DFT results

Compound & Symmetry & System & Method & Remark & Result & experiment \\
\hline
AuCu9Pt2 & P4/mmm & neutral Cu_Au center, supercell of 48 atoms & v2-sregTM & - & density of states within about 0.4 eV of the Fermi level 0.334 states/eV per atom & - \\
Ca3GaMg2 & C2/m & Li_Ga center, substituted fraction x = 1/6 & HSE06 hybrid DFT & - & density of states within about 0.4 eV of the Fermi level 0.587 states/eV per atom & - \\
YSc2Rh3 & P4/mmm & - & r2SCAN meta-GGA & - & density of states within about 0.4 eV of the Fermi level 0.416 states/eV per atom & - \\
vanadium(III) oxide & R-3 & - & r2SCAN meta-GGA & doubtful: it relaxed to a cell whose proportions differ from the given one's by over 8% & density of states within about 0.4 eV of the Fermi level 0.446 states/eV per atom; spin polarisation near the Fermi level 99.57 %; largest spin moment on one atom 1.811 μB & V2O3 (monoclinic, C2/c): ordered moment = 1.2 μB (for V, low-temperature insulating phase) \\
Al4Rh3 & R-3m & neutral Va_Al center (13-fold site), supercell of 28 atoms & HSE06 hybrid DFT & - & density of states within about 0.4 eV of the Fermi level 0.365 states/eV per atom & - \\
S8TaV2W & P-6m2 & N_S center (site 4 of 4), substituted fraction x = 1/24 & r²SCAN+D3(BJ) & - & density of states within about 0.4 eV of the Fermi level 0.261 states/eV per atom; spin polarisation near the Fermi level -18.44 %; net spin moment of the cell 8.024 μB; largest spin moment on one atom 1.090 μB & - \\
As3In4N & Amm2 & neutral Va_In center (next to 2 N), supercell of 32 atoms & r²SCAN+D4 & - & density of states within about 0.4 eV of the Fermi level 0.350 states/eV per atom & - \\
Al3Ir2NiY3 & P31m & neutral Va_Y center, supercell of 27 atoms & HSE06 hybrid DFT & - & density of states within about 0.4 eV of the Fermi level 0.481 states/eV per atom & - \\